First-principles data

formula; system; method; remark; force acting on the projectile [eV/Å]; nearest-neighbour projectile–Cl separation d_NN [Å]; height of the topmost host atom minus that of the projectile [Å]; projectile KE [eV]
chlorine-terminated silicon (100) in the 2×1 reconstruction (one Cl at each end of every dimer); one impact of a neutral 25 eV F atom, θ = 0°, impact point 0.1 Å from the uppermost Si atom, impact parameter 0.75 Å to an Cl at +1.9 Å and 0.10 Å to an Si at 0 Å relative to the top, T_s = 0 K, at the instant of maximum projectile force; r2SCAN molecular dynamics; one trajectory, not a mean; 48.7; 1.18; -2.64; 12.92